Formula; Space group; Case; Method; Remark; Result; experimental value
Rh6In3B2Sn2; P-62m; Vac_Sn⁰, simulation box of 26 atoms; r2SCAN meta-GGA; -; "mean radial displacement of the defect's first coordination shell (positive outward) 0.086 Å; largest displacement magnitude among host-lattice atoms 0.104 Å"; -
Pt2Ge; P31m; Bi_Ge (site 1 of 2), site fraction 1/18; HSE06 hybrid DFT; -; N(E) within ~0.4 eV of EF 0.140 states/eV per atom; -
ScSbTe; I4/mmm; (100) surface, 8.3 Å film; SCAN+rVV10; doubtful: it includes the strain energy of another functional's geometry; surface energy 0.75 J m-2; -
Sc2SnAs; R-3m; Sc_As⁰, simulation box of 28 atoms; BEEF-vdW; -; N(E) within ~0.4 eV of EF 0.718 states/eV per atom; -
Sc3Ru2Co; Cmmm; (010) surface plane, thickness t = 13.3 Å; r2SCAN meta-GGA; -; electron work function 4.17 eV; -
WMoRu3Co3; P-6m2; Ni_Ru, site fraction 1/9; r2SCAN meta-GGA; -; "cell length a 5.273 Å; cell parameter along the c axis 4.178 Å; average of the 12 shortest interatomic distances from the doping site 2.595 Å; volumetric strain based on volume per atom -1.184 %"; -
Y2ZnIn; Fm-3m; -; r2SCAN meta-GGA; -; volume 24.7 Å³ per atom; -
ordered Ta1.5Nb1.5Pt; R32; -; vdW-DF3-opt2; doubtful: it includes the strain energy of another functional's geometry; E_f -0.41 eV/atom; -
Sr4RuFeO8; Cmmm; Vac_O⁰ (next to 1 Fe), simulation box of 28 atoms; r2SCAN meta-GGA; -; "N(E) within ~0.4 eV of EF 0.164 states/eV per atom; spin polarisation in the vicinity of the Fermi level -95.83 %; total magnetic moment per cell 14 Bohr magnetons; largest local magnetic moment (spin contribution) 3.907 Bohr magnetons"; -
Hf2Ge; I4/mcm; (101) surface plane, thickness t = 6.1 Å; MS-B86bl; doubtful: it includes the strain energy of another functional's geometry; surface energy 2.09 J m-2; -
wurtzite BeO; -; -; DD-RSH-CAM; -; calculated bandgap energy 11.69 eV; band gap 10.6 eV
ordered CoIn0.2Al0.8; P4/mmm; (101) surface plane, thickness t = 8.4 Å; DFT (PBEsol); -; "N(E) within ~0.2 eV of EF 0.730 states/eV per atom; spin polarisation in the vicinity of the Fermi level -28.22 %; largest local magnetic moment (spin contribution) 1.447 Bohr magnetons"; -